Computed values

Q: What does HSE06 hybrid DFT give for F_O in a-InGaZnO4 (cooling rate 3 K/ps) (E_F = E_CBM, μ referenced to ½F2 and ½O2) (remark: a learned potential made the glass; not checked against measurements; some sites trap no further electrons)?
A: The standard deviation over sites of the formation energy (charge +1) is 0.41 eV.